DFT results

Si(111) with adsorbed H covering the rest of the surface, band of the symmetric Si-Cl stretch of Cl bonded to Si (mixed with the Si-Si stretch of SiH bonded to two Cl and Si; one mode per cell) at the reacting site after the step SiH2Cl2(g) → SiHCl2* + H* (at two neighbouring top atoms (bare Si and bare Si)), 1.2 nm² cell
functional: r²SCAN+rVV10
remark: the product may have lower forms
harmonic frequency ω: 538 cm-1
harmonic frequency with H replaced by D: 515 cm-1